First-principles data

Ti3TaMn8 (space group P3m1) was studied in r²SCAN, where its B0 equals 92 GPa.
CuMn5Te8 (space group F-43m) was studied in r2SCAN+rVV10, where its B0 equals 54 GPa.
Mg5ZnIn (space group P4/mmm) was studied in r²SCAN, where its B0 equals 43 GPa.
Within r2SCAN+rVV10, CsSbS2 (space group P21/c) is found to have a B0 of 21 GPa.